{"compound": "rhombohedral LaAlO3(01-12) grown on orthorhombic La3TaO7(100), coincidence cell 3", "method": "r2SCAN+rVV10", "minimum atom–atom distance between film and substrate [Å]": 2.32}
{"compound": "Fm-3m NaF(100) on R-3 ZnPdF6(12-32)", "method": "r2SCAN+rVV10 with HSE06 band edges", "band offset VBM(film) − VBM(substrate) [eV]": 0.741, "band offset CBM(film) − CBM(substrate) [eV]": 5.68}
{"compound": "PbSnO3/Ba0.5Pb0.5HfO3 heterojunction, pseudomorphic on Ba0.5Pb0.5HfO3(001)", "method": "a dielectric-dependent hybrid+SOC", "band offset VBM(first layer) − VBM(second layer) [eV]": 0.0205, "calculated energy gap of the first layer [eV]": 2.95, "calculated energy gap of the second layer [eV]": 4.49}
{"compound": "Fm-3m KF(100) on I4mm Pb2ZrTiO6(110) [perovskite (100)]", "method": "r2SCAN+rVV10", "work of separation [J m-2]": 0.721, "minimum atom–atom distance between film and substrate [Å]": 2.07, "interfacial dipole [eV]": -2.71}
{"compound": "Fm-3m NaI(110) on Pnma SnSe(100)", "method": "r2SCAN+rVV10 with HSE06 band edges", "band offset VBM(film) − VBM(substrate) [eV]": -1.29, "band offset CBM(film) − CBM(substrate) [eV]": 2.20}
{"compound": "C2/c LiTa3O8(110) on Pnma YFeO3(100)", "method": "r2SCAN+rVV10", "work of separation [J m-2]": 1.33, "minimum atom–atom distance between film and substrate [Å]": 1.90, "interfacial dipole [eV]": 1.71}
{"compound": "bilayer with WSSe on top of HfS2", "method": "r2SCAN+rVV10", "interlayer binding energy [meV/Å^2]": 15.9, "van der Waals gap [Å]": 3.45, "interfacial dipole [eV]": -0.0713}
{"compound": "rhombohedral KNdS2(10-14) grown on orthorhombic Zn2SnO4(001) [spinel (100)]", "method": "r2SCAN+rVV10", "work of separation [J m-2]": 1.30, "minimum atom–atom distance between film and substrate [Å]": 2.20, "interfacial dipole [eV]": 0.0250}
{"compound": "In0.8125Ga0.1875As/In0.5625Al0.4375As on In0.875Al0.125As(001)", "method": "HSE06+SOC", "band offset CBM(second layer) − CBM(first layer) [eV]": 0.530, "band offset VBM(first layer) − VBM(second layer) [eV]": 0.162, "calculated energy gap of the first layer [eV]": 0.351, "calculated energy gap of the second layer [eV]": 1.04}
{"compound": "hexagonal GaN(11-20) on top of orthorhombic InGaN2(010) [wurtzite (10-10)]", "method": "r2SCAN+rVV10 with HSE06 band edges", "band offset VBM(film) − VBM(substrate) [eV]": -0.258, "band offset CBM(film) − CBM(substrate) [eV]": 1.35}
{"compound": "ZnS(001)/NiSb interface", "method": "r2SCAN with HSE06 band edges", "remark": "this method failed a lab check: a barrier's change between two contacts on one III–V crystal; this method failed a lab check: a barrier's change between two nitrides or other such compounds on Si or Ge", "n-type Schottky barrier height [eV]": 1.71, "p-type Schottky barrier height [eV]": 1.65}
{"compound": "P63mc GaN(11-20) on I4/mmm Rb2HgO2(101)", "method": "r2SCAN+rVV10", "work of separation [J m-2]": 0.877, "minimum atom–atom distance between film and substrate [Å]": 1.89, "interfacial dipole [eV]": 3.47}
{"compound": "Cmcm YGe3(010) on F-43m AlSb(100)", "method": "r2SCAN+rVV10", "remark": "this method failed a lab check: work of separation", "work of separation [J m-2]": 1.68}
{"compound": "pyroxene-type BiGaO3(100) grown on ferroelectric orthorhombic HfO2(100)", "method": "r2SCAN+rVV10", "work of separation [J m-2]": 2.13, "minimum atom–atom distance between film and substrate [Å]": 1.96, "interfacial dipole [eV]": -1.77}
{"compound": "cubic Na2S(111) grown on cubic Na2Se(111)", "method": "r2SCAN+rVV10", "work of separation [J m-2]": 0.693, "minimum atom–atom distance between film and substrate [Å]": 2.78, "interfacial dipole [eV]": -0.0707}
{"compound": "Fm-3m SrF2(111) on P63mc CdS(0001)A, fit 2", "method": "r2SCAN+rVV10 with HSE06 band edges", "band offset VBM(film) − VBM(substrate) [eV]": -3.69, "band offset CBM(film) − CBM(substrate) [eV]": 3.19}